When an In atom (neighbours O at 2.08, 2.11, 2.11, 2.16, 2.23 and 2.35 Å; nearest metal In at 3.20 Å; 3.78 Å from the defect) at an O vacancy holding one H (charge 0; as H on metal; the missing O was bonded to 1 In and 2 Ga; nearest metals Ga at 1.8 Å, Ga at 2.2 Å, In at 2.4 Å, In at 3.2 Å and In at 3.7 Å) in a-InGaZnO₄ obtained at a quenching rate of 3 K ps⁻¹ is calculated with LAK on r2SCAN geometries (remark: a learned potential made the glass; it may ionize in a larger cell; this form is never the stable one in HSE06), the l = 0 component of the spin population in the atom's PAW augmentation sphere is 0.002 electrons, the α minus β p-electron population in the atom's PAW sphere is 0.001 electrons and the d-projected spin population within the atomic PAW sphere is 0.000 electrons.
When a Ga atom (neighbours O at 1.85, 1.86 and 1.86 Å; nearest metal Ga at 3.05 Å; 1.95 Å from the defect) with the most spin in its sphere at an O vacancy holding one H (charge 0; as H on metal; the missing O was bonded to 2 In and 1 Ga; nearest metals Ga at 2.0 Å, In at 2.0 Å, In at 2.1 Å, In at 3.7 Å and Ga at 3.7 Å) in amorphous In-Ga oxide (In:Ga = 1:1) is calculated with LAK on r2SCAN geometries (remark: a learned potential made the glass; it may ionize in a larger cell; this form is never the stable one in HSE06), the l = 0 component of the spin population in the atom's PAW augmentation sphere is 0.151 electrons, the α minus β p-electron population in the atom's PAW sphere is 0.106 electrons and the d-projected spin population within the atomic PAW sphere is 0.003 electrons.
We ran r2SCAN on an O atom (neighbours Ga at 1.84 Å (which has 4 O), Ga at 1.85 Å (3 O), Zn at 1.94 Å (4 O); 5.02 Å from the defect) at an O vacancy holding one H (charge 0; as H on metal; the missing O was bonded to 2 In and 2 Zn; nearest metals Zn at 1.8 Å, In at 2.1 Å, Zn at 2.5 Å, In at 2.5 Å and Zn at 3.7 Å) in amorphous InGaZnO_x (In/Ga/Zn molar ratio 3/1/1) (remark: a learned potential made the glass; it may ionize in a larger cell; this form is never the stable one in HSE06) and found that its l = 0 component of the spin population in the atom's PAW augmentation sphere is 0.010 electrons and its α minus β p-electron population in the atom's PAW sphere is 0.039 electrons.
We ran LAK on r2SCAN geometries on an H atom (neighbours Ga at 1.57 Å (which has 4 O); nearest O at 2.45 and 2.49 Å) at an O vacancy with one H 2.9 Å away (charge 0; as H on metal; the missing O was bonded to 3 Ga; the metals nearest to the vacant site are Ga at 1.7 Å, Ga at 1.8 Å, Ga at 2.2 Å, Ga at 3.4 Å and Ga at 3.4 Å) in a-GaZnO (Ga:Zn = 5:1) (remark: a learned potential made the glass; this form is never the stable one in HSE06) and found that its l = 0 component of the spin population in the atom's PAW augmentation sphere is 0.003 electrons.
We ran LAK on r2SCAN geometries on a Zn atom (neighbours O at 1.92, 1.99 and 2.03 Å; H at 1.71 Å; nearest metal Zn at 2.93 Å; 1.71 Å from the defect) at an O vacancy holding one H (charge 0; as H on metal; the missing O was bonded to 5 Zn; nearest metals Zn at 2.0 Å, Zn at 2.2 Å, Zn at 2.2 Å, Zn at 2.4 Å and Zn at 2.5 Å) in a-GaZnO (Ga:Zn = 1:5) (remark: a learned potential made the glass; it may ionize in a larger cell; this form is never the stable one in HSE06) and found that its l = 0 component of the spin population in the atom's PAW augmentation sphere is 0.003 electrons, its α minus β p-electron population in the atom's PAW sphere is 0.006 electrons and its d-projected spin population within the atomic PAW sphere is 0.002 electrons.
When a Ga atom (neighbours O at 1.85, 1.89, 1.90, 1.91 and 2.12 Å; nearest metal Ga at 2.85 Å; 4.37 Å from the defect) at an O vacancy holding one H (charge 0; as H on metal; the missing O was bonded to 3 Ga; nearest metals Ga at 1.5 Å, Ga at 1.7 Å, Ga at 2.7 Å, Ga at 2.8 Å and Ga at 3.4 Å) in Ga₂O₃ in the amorphous phase is calculated with HSE06 on r2SCAN geometries (remark: a learned potential made the glass; this form is never the stable one in HSE06), the l = 0 component of the spin population in the atom's PAW augmentation sphere is 0.003 electrons, the α minus β p-electron population in the atom's PAW sphere is 0.003 electrons and the d-projected spin population within the atomic PAW sphere is 0.001 electrons.
When an In atom (neighbours O at 2.04, 2.08, 2.12, 2.25 and 2.25 Å; nearest metal Zn at 3.03 Å; 4.82 Å from the defect) at an O vacancy holding one H (charge 0; as H on metal; the missing O was bonded to 2 In and 2 Zn; nearest metals In at 1.6 Å, In at 2.1 Å, Zn at 2.3 Å, Zn at 3.1 Å and Zn at 3.5 Å) in amorphous InGaZnO_x (In/Ga/Zn molar ratio 5/1/6) is calculated with LAK on r2SCAN geometries (remark: a learned potential made the glass; it may ionize in a larger cell; this form is never the stable one in HSE06), the l = 0 component of the spin population in the atom's PAW augmentation sphere is 0.003 electrons, the α minus β p-electron population in the atom's PAW sphere is 0.002 electrons and the d-projected spin population within the atomic PAW sphere is 0.000 electrons.
When a Zn atom (neighbours O at 1.91, 1.94, 1.98 and 2.02 Å; nearest metal Zn at 2.94 Å; 4.19 Å from the defect) at an O vacancy (charge +1; the missing O was bonded to 2 Ga and 2 Zn; nearest metals Zn at 1.8 Å, Zn at 1.8 Å, Ga at 2.1 Å, Ga at 2.4 Å and Ga at 3.5 Å) in a-GaZnO (Ga:Zn = 2:1) is calculated with LAK on r2SCAN geometries (remark: a learned potential made the glass; this form is never the stable one in HSE06), the l = 0 component of the spin population in the atom's PAW augmentation sphere is 0.006 electrons, the α minus β p-electron population in the atom's PAW sphere is 0.004 electrons and the d-projected spin population within the atomic PAW sphere is 0.001 electrons.
When an In atom (neighbours O at 2.06, 2.09, 2.18, 2.24 and 2.28 Å; nearest metal Ga at 3.03 Å; 2.2 Å from the defect) at an O vacancy with one H 3.9 Å away (charge 0; as H on metal; the missing O was bonded to 1 In and 2 Ga; the metals nearest to the vacant site are Ga at 1.4 Å, In at 2.2 Å, In at 2.5 Å, In at 2.6 Å and In at 3.6 Å) in amorphous In-Ga oxide (In:Ga = 3:1) is calculated with r2SCAN (remark: a learned potential made the glass; this form is never the stable one in HSE06), the l = 0 component of the spin population in the atom's PAW augmentation sphere is 0.015 electrons, the α minus β p-electron population in the atom's PAW sphere is 0.018 electrons and the d-projected spin population within the atomic PAW sphere is 0.008 electrons.
When an In atom (neighbours O at 2.03, 2.09, 2.10, 2.17 and 2.22 Å; nearest metal In at 3.14 Å; 2.25 Å from the defect) at an O vacancy with one H 2.9 Å away (charge 0; as H on metal; the missing O was bonded to 3 In and 1 Zn; the metals nearest to the vacant site are In at 2.1 Å, In at 2.2 Å, Zn at 2.3 Å, In at 2.3 Å and In at 3.6 Å) in amorphous InGaZnO_x (In/Ga/Zn molar ratio 4/1/1) is calculated with HSE06 on r2SCAN geometries (remark: a learned potential made the glass; it may ionize in a larger cell; this form is never the stable one in HSE06), the l = 0 component of the spin population in the atom's PAW augmentation sphere is 0.011 electrons, the α minus β p-electron population in the atom's PAW sphere is 0.009 electrons and the d-projected spin population within the atomic PAW sphere is 0.004 electrons.
We ran r2SCAN on a Zn atom (neighbours O at 1.93, 2.02 and 2.02 Å; H at 1.67 Å; nearest metal Zn at 2.70 Å; 1.67 Å from the defect) at an O vacancy holding one H (charge 0; as H on metal; the missing O was bonded to 2 In and 1 Zn; nearest metals Zn at 2.0 Å, In at 2.1 Å, In at 2.6 Å, Zn at 2.8 Å and Zn at 3.0 Å) in a-InZnO (In:Zn = 1:5) (remark: a learned potential made the glass; it may ionize in a larger cell; this form is never the stable one in HSE06) and found that its l = 0 component of the spin population in the atom's PAW augmentation sphere is 0.020 electrons, its α minus β p-electron population in the atom's PAW sphere is 0.023 electrons and its d-projected spin population within the atomic PAW sphere is 0.006 electrons.
When a Ga atom (neighbours O at 1.83, 1.84, 1.86 and 1.95 Å; nearest metal Zn at 2.77 Å; 4.62 Å from the defect) at an O vacancy holding one H (charge 0; as H on metal; the missing O was bonded to 1 Ga and 2 Zn; nearest metals Ga at 1.7 Å, Zn at 2.0 Å, Zn at 2.1 Å, Ga at 2.9 Å and Zn at 3.3 Å) in a-GaZnO (Ga:Zn = 1:1) is calculated with r2SCAN (remark: a learned potential made the glass; it may ionize in a larger cell; this form is never the stable one in HSE06), the l = 0 component of the spin population in the atom's PAW augmentation sphere is 0.005 electrons, the α minus β p-electron population in the atom's PAW sphere is 0.002 electrons and the d-projected spin population within the atomic PAW sphere is 0.000 electrons.
When an O atom (neighbours Ga at 1.81 Å (which has 4 O), Ga at 1.82 Å (3 O); 3.04 Å from the defect) at an O vacancy with one H 3.6 Å away (charge 0; as H on metal; the missing O was bonded to 1 Ga and 3 Zn; the metals nearest to the vacant site are Zn at 1.4 Å, Ga at 1.8 Å, Ga at 3.2 Å, Zn at 3.4 Å and Ga at 3.6 Å) in amorphous InGaZnO_x (In/Ga/Zn molar ratio 1/3/2) is calculated with LAK on r2SCAN geometries (remark: a learned potential made the glass; this form is never the stable one in HSE06), the l = 0 component of the spin population in the atom's PAW augmentation sphere is 0.002 electrons and the α minus β p-electron population in the atom's PAW sphere is 0.052 electrons.
We ran LAK on r2SCAN geometries on a Zn atom (neighbours O at 1.91, 1.98 and 2.05 Å; nearest metal In at 3.00 Å; 2.16 Å from the defect) at an O vacancy with one H 4.7 Å away (charge 0; as H on metal; the missing O was bonded to 1 In and 2 Zn; the metals nearest to the vacant site are In at 1.6 Å, Zn at 2.2 Å, Zn at 2.4 Å, Zn at 3.1 Å and Ga at 3.4 Å) in amorphous InGaZnO_x (In/Ga/Zn molar ratio 1/1/2) (remark: a learned potential made the glass; it may ionize in a larger cell; this form is never the stable one in HSE06) and found that its l = 0 component of the spin population in the atom's PAW augmentation sphere is 0.019 electrons, its α minus β p-electron population in the atom's PAW sphere is 0.021 electrons and its d-projected spin population within the atomic PAW sphere is 0.012 electrons.
We ran HSE06 on r2SCAN geometries on an H atom (neighbours Ga at 1.65 Å (which has 3 O), In at 1.95 Å (5 O); nearest O at 2.58 and 2.62 Å) at an O vacancy with one H 3.0 Å away (charge 0; as H on metal; the missing O was bonded to 2 In, 1 Ga and 1 Zn; the metals nearest to the vacant site are In at 1.9 Å, In at 2.0 Å, In at 2.6 Å, In at 2.9 Å and In at 3.4 Å) in amorphous InGaZnO_x (In/Ga/Zn molar ratio 2/3/1) (remark: a learned potential made the glass; the structure isn't a minimum in HSE06; this form is never the stable one in HSE06) and found that its l = 0 component of the spin population in the atom's PAW augmentation sphere is 0.003 electrons.
We ran LAK on r2SCAN geometries on an H atom (neighbours Ga at 1.56 Å (which has 3 O), Ga at 2.06 Å (4 O); nearest O at 2.38 and 2.54 Å) at an O vacancy with one H 3.7 Å away (charge 0; as H on metal; the missing O was bonded to 3 Ga; the metals nearest to the vacant site are Ga at 1.8 Å, Ga at 1.9 Å, In at 2.7 Å, Ga at 2.9 Å and Ga at 3.8 Å) in a-InGaO (In:Ga = 1:2) (remark: a learned potential made the glass; this form is never the stable one in HSE06) and found that its l = 0 component of the spin population in the atom's PAW augmentation sphere is 0.002 electrons.
We ran r2SCAN on an O atom (neighbours Ga at 1.81 Å (which has 4 O), Zn at 1.90 Å (4 O), Zn at 1.93 Å (4 O); 3.19 Å from the defect) at an O vacancy holding one H (charge 0; as H on metal; the missing O was bonded to 2 Ga and 1 Zn; nearest metals Ga at 1.7 Å, Ga at 2.0 Å, Zn at 2.1 Å, Zn at 2.5 Å and Zn at 3.4 Å) in a-GaZnO (Ga:Zn = 1:2) (remark: a learned potential made the glass; this form is never the stable one in HSE06) and found that its l = 0 component of the spin population in the atom's PAW augmentation sphere is 0.008 electrons and its α minus β p-electron population in the atom's PAW sphere is 0.046 electrons.
When a Zn atom (neighbours O at 1.96, 1.97, 1.97 and 1.98 Å; nearest metal Ga at 3.04 Å; 4.7 Å from the defect) at an O vacancy holding one H (charge 0; as H on metal; the missing O was bonded to 2 In and 2 Zn; nearest metals In at 1.9 Å, Zn at 2.2 Å, In at 2.3 Å, Zn at 2.3 Å and In at 3.3 Å) in amorphous In-Ga-Zn oxide (In:Ga:Zn = 4:2:3) is calculated with HSE06 on r2SCAN geometries (remark: a learned potential made the glass; this form is never the stable one in HSE06), the l = 0 component of the spin population in the atom's PAW augmentation sphere is 0.002 electrons, the α minus β p-electron population in the atom's PAW sphere is 0.002 electrons and the d-projected spin population within the atomic PAW sphere is 0.002 electrons.
When an H atom (neighbours Zn at 1.69 Å (which has 2 O), In at 1.84 Å (4 O); nearest O at 2.78 and 2.79 Å) at an O vacancy holding one H (charge 0; as H on metal; the missing O was bonded to 2 In and 1 Zn; nearest metals Zn at 1.8 Å, In at 2.2 Å, In at 2.3 Å, Zn at 2.9 Å and Ga at 3.5 Å) in amorphous InGaZnO_x (In/Ga/Zn molar ratio 2/1/2) is calculated with HSE06 on r2SCAN geometries (remark: a learned potential made the glass; it may ionize in a larger cell; this form is never the stable one in HSE06), the l = 0 component of the spin population in the atom's PAW augmentation sphere is 0.007 electrons.
We ran r2SCAN on an In atom (neighbours O at 2.11, 2.18, 2.28, 2.31, 2.35, 2.43 and 2.58 Å; nearest metal In at 3.03 Å; 4.6 Å from the defect) at an O vacancy (charge +1; the missing O was bonded to 2 In and 1 Ga; nearest metals In at 1.8 Å, In at 2.2 Å, Ga at 2.8 Å, In at 3.2 Å and In at 3.5 Å) in amorphous InGaZnO_x (In/Ga/Zn molar ratio 10/1/1) (remark: a learned potential made the glass; it may ionize in a larger cell; this form is never the stable one in HSE06) and found that its l = 0 component of the spin population in the atom's PAW augmentation sphere is 0.002 electrons, its α minus β p-electron population in the atom's PAW sphere is 0.000 electrons and its d-projected spin population within the atomic PAW sphere is 0.000 electrons.
We ran r2SCAN on a Ga atom (neighbours O at 1.82, 1.87, 1.94 and 1.99 Å; nearest metal Ga at 2.91 Å; 2.08 Å from the defect) at an O vacancy with one H 2.7 Å away (charge 0; as H on metal; the missing O was bonded to 2 In and 2 Ga; the metals nearest to the vacant site are In at 1.9 Å, Ga at 2.1 Å, In at 2.2 Å, Ga at 2.5 Å and Ga at 3.6 Å) in a-InGaO (In:Ga = 2:1) (remark: a learned potential made the glass; this form is never the stable one in HSE06) and found that its l = 0 component of the spin population in the atom's PAW augmentation sphere is 0.031 electrons, its α minus β p-electron population in the atom's PAW sphere is 0.044 electrons and its d-projected spin population within the atomic PAW sphere is 0.011 electrons.